Simulation summary

A substitutional vanadium impurity at the Ge site in scheelite ZrGeO4 (1/8 substitution) was studied in r2SCAN, where its computed widest gap near the Fermi level equals 2.027 eV and its computed gap between filled and empty levels equals 0.787 eV.
Within PBEsol, a neutral Cd vacancy (site 2 of 3) in Mg2Cd4S3Se3 in P2/m (24-atom cell, from the pure elements) is found to have a formation energy of 2.5 eV.
Within PBEsol, YPt2Al3 in #164 (remark: doubtful) is found to have a density of states within about 0.4 eV of the Fermi level of 0.380 states/eV per atom.
BaMgBiH in P3m1 was studied in PET-OMAD-S (machine-learned potential), where its elastic constant C44 equals 23.67 GPa, its Poisson's ratio (Hill average) equals 0.247, its longitudinal speed of sound in a polycrystal equals 2.963 km/s, its transverse speed of sound in a polycrystal equals 1.717 km/s and its elastic Debye temperature equals 191.4 K.
Within HISS, the In6P5As(100) surface in #5 (d_slab = 12.5 Å) is found to have a computed smallest direct gap of 1.959 eV.
Within r2SCAN, the (001) surface of NbAu2 in Cmcm (7.2 Å film) is found to have a surface energy of 1.2 J/m2.
Si(Al) in Fe7Al in #139 (1/4 substitution) was studied in PBEsol, where its substitution energy equals -0.7 eV.
A neutral Si vacancy (9-fold site) in HfMoSi4 in P4/mmm (24-atom cell) was studied in HSE06, where its density of states within about 0.4 eV of the Fermi level equals 0.261 states/eV per atom.
RuAl12 in #204 was studied in r2SCAN, where its volume equals 16 Å³/atom.
the Hf4C2AsS(11-20) surface in #187 (d_slab = 6.7 Å) was studied in BEEF-vdW, where its work function equals 4.0 eV.
AgPSe in #62 was studied in r2SCAN, where its lattice constant a equals 12.42 Å, its lattice constant b equals 3.656 Å, its lattice constant c equals 6.024 Å, its density equals 5.289 g/cm³, its mean distance to the nearest neighbour equals 2.294 Å and its shortest distance between two atoms equals 2.238 Å.
Within SevenNet-l3i5 (machine-learned potential), the In5AlAs3Sb3(010) surface in #38 (d_slab = 8.6 Å) (remark: doubtful: the cells may differ in a second way, such as a distortion that only some of them made, so their differences needn't come from the stated change) is found to have a surface energy of 0.2 J/m2.